BiGeO6Te [P-31c, No. 163] | DFT-r2SCAN | calculated direct band gap 0.51 eV | calculated band gap with SOC 0.20 eV
S2Sr3Te [Immm, No. 71], gadolinium dopant on a strontium site, lattice site 4i, frac. coords [0, 0, 0.32] | r2SCAN+rVV10 with HSE06 band edges (remark: further charges may be stable) | number of unpaired electrons outside 4f shells in charge state +1 0.00 | number of unpaired electrons outside 4f shells in charge state 0 1
Co3In2Zn [P4/mmm, No. 123] | r2SCAN + spin-orbit coupling | MAE density 0.88 MJ/m³ | magnetocrystalline energy 0.16 meV per magnetic atom
HoO3V [P2_1/c, No. 14] | DFT-HSE06 (remark: 4f levels left out) | calculated VBM–CBM gap 2.8 eV
BaMnSi [Cmcm, No. 63] | r2SCAN + spin-orbit coupling | μ_orb of Mn (spins ∥ b) 0.005 Bohr magnetons | mL(Mn) with spins along the c direction 0.007 Bohr magnetons
Ni2Pt [Pnma, No. 62] | DFT-r2SCAN | principal component of the electric field gradient at the platinum site 3.83 ×10²¹ V/m² | quadrupole asymmetry parameter for platinum 0.06
Ag3Au2Br8 [P-1, No. 2], 197Au Mössbauer spectrum | r2SCAN+rVV10 | gold quadrupole splitting Δ 1.07 mm/s | principal component of the electric field gradient at the gold site 10.1 ×10²¹ V/m² | quadrupole asymmetry parameter for gold 0.05
AuRhTa [Imm2, No. 44] | DFT-r2SCAN | principal component of the electric field gradient at the tantalum site 0.82 ×10²¹ V/m² | quadrupole asymmetry parameter for tantalum 0.19 | Ta NQCC (absolute value) 62.5 MHz | highest pure quadrupole resonance frequency of tantalum 13.3 MHz
Co2Ni3Rh [C2/m, No. 12] | r2SCAN + spin-orbit coupling | orbital magnetic moment of rhodium with spins along [−0.63 0 1] 0.058 Bohr magnetons | orbital magnetic moment of rhodium with spins along [0.51 0 1] 0.057 Bohr magnetons
CdMgSeTe [Cc, No. 9] | r2SCAN+rVV10 and r2SCAN | effective mass of the hole polaron 0.70 m_0
AgCo4Ti5 [P4/mmm, No. 123] | r2SCAN + spin-orbit coupling | MAE density 0.0086 MJ/m³ | magnetocrystalline energy 0.0019 meV per magnetic atom
lutetium disilicate [P4_32_12, No. 96], electrons | r2SCAN + spin-orbit coupling | Seebeck coefficient S at T = 300 K and doping concentration 1e+21 cm⁻³ -24 uV/K
AsBa2CaO6 [Fm-3m, No. 225] | DFT-HSE06 | max abs(m) in O atomic spheres 0.17 Bohr magnetons
Ge (100) (Fd-3m)/MgGeP2 (001) (I-42d) heterojunction | r2SCAN+rVV10 (remark: this method missed its lab check) | band offset CBM(Ge) − CBM(MgGeP2) -0.27 eV
CaCs2F6Rb [Fm-3m, No. 225] | DFT-HSE06 | calculated VBM–CBM gap 0.1 eV
Al6AuGaLa2 [P4mm, No. 99], 197Au Mössbauer spectrum | DFT-r2SCAN | gold quadrupole splitting Δ 0.03 mm/s
CoW2 [I4/mcm, No. 140] | r2SCAN + spin-orbit coupling | mL(Co) with spins along the c direction 0.065 Bohr magnetons | Co orbital magnetic moment (spin quantization axis along a) 0.057 Bohr magnetons
SrLa2MgIr [P4/mmm], 193Ir Mössbauer spectrum | DFT-r2SCAN | iridium quadrupole splitting Δ -7.87 mm/s | principal component of the electric field gradient at the iridium site -51.0 ×10²¹ V/m² | quadrupole asymmetry parameter for iridium 0.00
La2Mg4CoIr [Amm2] | DFT-r2SCAN | Ir NQCC (absolute value) 580 MHz | highest pure quadrupole resonance frequency of iridium 331 MHz
CsCuLaO3 [C2/m, No. 12] | r2SCAN shifted to the HSE06 gap | constringence 9.0
Li2HgGeF8 [C2/m] | DFT-r2SCAN | quadrupole asymmetry parameter for lithium 0.40 | principal component of the electric field gradient at the mercury site -38.4 ×10²¹ V/m² | quadrupole asymmetry parameter for mercury 0.75
AlSb3Sr3 [Cmce, No. 64], electrons | r2SCAN + spin-orbit coupling (remark: The undoped crystal's own electrons and holes change the coefficient by 10 μV/K or more up to 10¹⁹ per cm³ at 900 K, and the second set's often at heavier doping and lower temperature too. Those values hang on the gap, and on giving electrons and holes the same relaxation time. r2SCAN usually makes a gap too narrow. HSE06 gives these bands a gap of 0.83 eV) | maximum power factor divided by relaxation time at 300 K 4.5 ×10¹⁰ W/(m K² s)
Ba2CeNpO6 [Fm-3m] | DFT-HSE06 | calculated direct band gap 2.38 eV
AuC2Zr3 [P6_3/mmc, No. 194] | DFT-r2SCAN | shear modulus of elasticity 81.0 GPa | A^U 0.37
ZrV [P4/nmm] | DFT-r2SCAN (remark: The state that began with all its spins parallel has lost its moments, and lies 73 meV per spin above this order in r2SCAN, which is far less than parallel spins do in the model. So its spins don't follow the model, and none of these values can be relied on) | Néel temperature 468 K | magnetic transition temperature from mean-field theory (MFT) 975 K | Weiss constant θ -1500 K | magnon bandwidth W 229 meV | speed of the fastest magnons 48 km/s
Ag2Ba3Sr2 [C2/m, No. 12] | DFT-r2SCAN | ρλ along the worst axis 66.4 ×10⁻¹⁶ Ω m²
ordered Ga0.5Al1.5O3 [R-3, No. 148], silicon dopant on an aluminum site, 6c position, (x, y, z) = (0, 0, 0.32), growth chemical potentials minimizing the defect's E_form | r2SCAN with HSE06 band edges | ΔHf (EF = E_VBM + Eg/2) 0.62 eV
La3CuAu [Cmcm], 197Au Mössbauer spectrum | DFT-r2SCAN | gold quadrupole splitting Δ -0.19 mm/s | principal component of the electric field gradient at the gold site -1.78 ×10²¹ V/m² | quadrupole asymmetry parameter for gold 0.17
GeO5Pb3 [P2_1, No. 4], carbon dopant on an oxygen site, lattice site 2a (0.2 0.54 0.4), growth environment most favourable for its incorporation | r2SCAN with HSE06 band edges | formation energy E_f of the defect with charge +3 for a Fermi level at the top of the valence band 0.50 eV
ZrMn4As2 [P42/mnm] | r2SCAN + spin-orbit coupling | MAE density -0.18 MJ/m³ | magnetocrystalline energy -0.030 meV per magnetic atom
α-tin(II) oxide, antimony dopant on a tin site, under the most favorable growth conditions for the defect | r2SCAN+rVV10 with HSE06 band edges (remark: further charges may be stable) | ΔHf (EF = E_VBM + Eg/2) 0.96 eV
AuBaGaIn2 [I4mm, No. 107] | DFT-r2SCAN | Au NQCC (absolute value) 118 MHz | highest pure quadrupole resonance frequency of gold 59.2 MHz